{"compound": "Mn5Sb", "space_group": "Cmmm", "method": "r2SCAN meta-GGA", "bulk modulus [GPa]": 67}
{"compound": "Mg2RuGa3", "space_group": "R-3m", "method": "r2SCAN meta-GGA", "bulk modulus [GPa]": 105}
{"compound": "Ca2InSbO6", "space_group": "C2/m", "method": "r2SCAN meta-GGA", "bulk modulus [GPa]": 159}
{"compound": "Mg6Pd7Al16", "space_group": "Fm-3m", "method": "r2SCAN meta-GGA", "bulk modulus [GPa]": 110}
{"compound": "ZrSb4O12", "space_group": "I4/mmm", "method": "r2SCAN meta-GGA", "bulk modulus [GPa]": 163}
{"compound": "C16H12K2O6", "space_group": "P21/c", "method": "r2SCAN+rVV10", "bulk modulus [GPa]": 24}
{"compound": "Tb2Cu2In", "space_group": "P4/mbm", "method": "r2SCAN meta-GGA", "bulk modulus [GPa]": 78}
{"compound": "VOF3", "space_group": "Cm", "method": "r2SCAN+rVV10", "bulk modulus [GPa]": 23}